{"formula": "supported Al_6 cluster on 1L HfS2 (1T polytype)", "case": "most stable isomer lying flat on the surface", "xc": "r2SCAN+rVV10", "minimum Al-Al interatomic distance in the cluster [angstrom]": 2.59, "min. distance to a surface sulfur atom [angstrom]": 2.38, "net Hirshfeld spin moment of the cluster [μ_B]": 0.7, "binding energy of the cluster to the surface, relative to the free cluster in the same frozen geometry (positive if bound) [eV]": 4.46}